Simulation summary

HfTa2O7 (Pa-3); r²SCAN; theoretical smallest valence-to-conduction band gap at the same k-point: 4.786 eV
Pb2SnSTe2 (P3m1), -1.6% biaxial strain in the (0001) plane; PET-OMat-S (machine-learned potential); ΔE vs. the undeformed cell: 2.693 meV atom⁻¹; average of the two in-plane principal stresses (tension taken as positive): -0.862 GPa
orthorhombic PdSn$_{4}$ (Ccce); MACE-MPA-0 (machine-learned potential) (remark: without LO-TO splitting); highest Γ-point phonon frequency: 142 1/cm
CuAl2Se3Cl (Cm); r²SCAN; density ρ: 3.845 g/cm³; mean nearest-neighbor separation: 2.320 Å; unit-cell parameter a: 12.77 Å; lattice constant b: 3.862 Å; cell length c: 6.897 Å; conventional-cell β: 98.15 degrees
Hg3As2I2 (P-1); rVV10 (remark: doubtful: it relaxed to a cell whose proportions differ from the given one's by over 8%); lowest zone-center optical phonon frequency (negative if imaginary): 25.01 1/cm
tetragonal Sr$_{2}$SiO$_{4}$ (I4/mmm); GGA-PBEsol; theoretical smallest valence-to-conduction band gap at the same k-point: 4.577 eV
rhombohedral ScInSb$_{2}$S$_{6}$ (R3m), -1.5% biaxial strain in the (0001) plane; GW (G₀W₀@PBEsol); theoretical energy gap: 1.04 eV
tetragonal RuCu$_{3}$ (I4/mmm); LDA; E$_{form}$: 0.32 eV/atom
Cs2KNaOI2 (Immm), +2.4% biaxial strain in the (001) plane; r²SCAN; volume per atom: 39.6 A^3/atom
tetragonal YCuOTe (P4/nmm), at 5 GPa; GGA-PBEsol; lowest zone-center optical phonon frequency (negative if imaginary): 66.34 1/cm
SrTa2O6 (C2/m); GGA-PBEsol; mean high-frequency relative permittivity: 3.894; mean long-wavelength refractive index: 1.973
orthorhombic Ta$_{3}$NbV$_{4}$Al$_{4}$ (Pmm2); SevenNet-0 (machine-learned potential) (remark: doubtful: it relaxed to a cell whose proportions differ from the given one's by over 8%); S-wave velocity of the polycrystalline material: 2.427 km/s; θ$_{D}$^el: 324.9 K
tetragonal KBiW$_{2}$O$_{8}$ (I$\bar{4}$), on the lattice of AgBiW2O8; DD-r2SCANH+SOC; theoretical energy gap: 4.42 eV
trigonal Sn$_{2}$GeSi (P3m1); HSE; lowest zone-center optical phonon frequency (negative if imaginary): 33.95 1/cm
monoclinic YHOSe (P2$_{1}$/m), -4.5% biaxial strain in the (001) plane, other dimensions held; OFR2; theoretical smallest valence-to-conduction band gap at the same k-point: 2.669 eV
Ir2Cu3Al3 (P-62m); GGA-PBEsol; bulk resistivity at room temperature: 13.0 μΩ·cm